Formula & Symmetry & System & Functional & Result \\
\hline
NiCu9Al2 & P-3m1 & at 2.5 GPa & GGA-PBEsol & average volume per atom 11.5 Å3/atom \\
cubic perovskite SrNbO3 & Pm-3m & +1% biaxial strain in the (001) plane, other dimensions held & DFT-LDA & density of states N(E) averaged over approximately EF ± 0.2 eV 0.255 states/eV per atom \\